MgCdZnSe3 (space group P63mc) by r2SCAN meta-GGA => computed smallest direct gap 1.635 eV
MgCd2Zn2S5 (space group #8) by HISS+SOC => computed smallest direct gap 3.325 eV, hole mass (harmonic mean over directions) 0.536 m_e